First-principles data

WMoS4 (space group Pm), sheet, 1 layer by revPBE → electron affinity 3.91 eV
Ga2Al3Sb5 (11-20) surface (space group Cm), 4.3 Å thick film by r²SCAN → electron affinity 3.67 eV
Al5PAs3Sb (space group R3m), (11-20) surface, 8.1 Å film by GGA-PBE → electron affinity 4.30 eV
Zn3S2Se (space group Imm2), (100) surface, 7.6 Å film by DFT-LDA → electron affinity 3.80 eV
TaVO5 (010) surface (space group P21/m), 9.3 Å thick film by r²SCAN → electron affinity 5.21 eV
CdZnSe2 (010) surface (space group Cm), 6.2 Å thick film by PBE0@PBE → electron affinity 3.28 eV
ScTaO4 (100) surface (space group Cmmm), 13.4 Å thick film by GGA-PBE → electron affinity 5.76 eV
BaCd2Sb2 (space group P-3m1), (10-11) surface, 7.5 Å film by GGA-PBE → electron affinity 3.11 eV